{"compound": "MgPd2Cu2", "space_group": "C2/m", "method": "DFT (r2SCAN)", "formation enthalpy [eV per atom]": -0.30}
{"compound": "Zn₉Co₄Y₁₁", "space_group": "Cmmm, #65", "method": "DFT (r2SCAN)", "formation enthalpy [eV per atom]": -0.28}